Computed values

* orthorhombic In2AlN3 (space group Cmc21, #36): r²SCAN bandgap (r2SCAN, SOC not included) 1.36 eV
* orthorhombic Y2CoGe4 (space group Amm2, #38): r²SCAN compression modulus 92 GPa
* rhombohedral BaMg2Ag2Sn2 (space group R-3m, #166): r²SCAN absorption cross section per particle volume (C_abs/V) for a small sphere immersed in water, 400 to 700 nm 11 μm²/μm³, absorption cross section per particle volume (C_abs/V) for a small sphere immersed in water, 700 to 1350 nm 5.1 μm²/μm³
* orthorhombic K2U7O22 (space group Pbam, #55): r2SCAN shifted to the HSE06 gap threshold energy for direct absorption of 1 per micrometer 3.73 eV, computed onset–gap separation (E_onset − E_gap) 0.28 eV, threshold energy for direct absorption of 10 per micrometer 4.19 eV, α at 589 nm (direct transitions only) 0.00 per μm, ideal solar conversion efficiency of a 0.5 micron thick PV cell without phonon-assisted absorption 0.7 %
* Sr2CuO2Cl (space group R-3m): r²SCAN EFG V_zz (Sr) 10.6 ×10²¹ V/m², η_Q(Sr) 0.00, Sr NQCC (absolute value) 78.5 MHz, frequency of the uppermost Sr NQR line 13.1 MHz, EFG V_zz (Cu) -10.0 ×10²¹ V/m², η_Q(Cu) 0.00
* monoclinic C10H16Cl4Se (space group C2/c, #15): r2SCAN+rVV10 compression modulus 13 GPa
* monoclinic KCdZnCl5 (space group C2/c, #15): r2SCAN+rVV10 computed direct band gap 4.15 eV
* Ti2PdSi2 (space group C2/m): r²SCAN absorption cross section per particle volume (C_abs/V) for a small sphere immersed in water, 400 to 700 nm 15 μm²/μm³, absorption cross section per particle volume (C_abs/V) for a small sphere immersed in water, 700 to 1350 nm 5.2 μm²/μm³
* tetragonal K2Ga2Sn (space group I4/mmm, #139): r²SCAN EFG V_zz (Ga) 8.43 ×10²¹ V/m², η_Q(Ga) 0.23, Ga NQCC (absolute value) 34.9 MHz, frequency of the uppermost Ga NQR line 17.6 MHz, EFG V_zz (Sn) 2.31 ×10²¹ V/m², η_Q(Sn) 0.00
* triclinic C11H13BrN2O2S2 (space group P-1, #2): r2SCAN+rVV10 C 2p orbital occupancy per atom 2.7, occupied C 2p band centre relative to the VBM -5.68 eV, H 1s orbital occupancy per atom 0.6, occupied H 1s band centre relative to the VBM -5.95 eV, O 2p orbital occupancy per atom 4.1, occupied O 2p band centre relative to the VBM -5.05 eV
* orthorhombic Y3TcO7 (space group C2221, #20): r²SCAN formation energy -3.2 eV atom⁻¹
* ScMgAl4 (space group F-43m): r²SCAN ε″ (interband, 0.5 eV) 105, ε″ (interband, 0.75 eV) 71, ε″ (interband, 1 eV) 53, ε″ (interband, 1.25 eV) 34, ε″ (interband, 1.5 eV) 25, ε″ (interband, 2 eV) 25